Si vacancy with N in place of C beside it near the interface of SiO2 on the polar faces of 4H-SiC, 3.2 Å into the 4H-SiC from interface 1, the Si face, (0001), of 4H-SiC against SiO2 by DFT-HSE06 (remark: one site in one model; the defect moves or rebonds away from this site; its rebonding leaves an atom further out short of a bond) => net spin magnetic moment in charge state +3 0.00 μ_B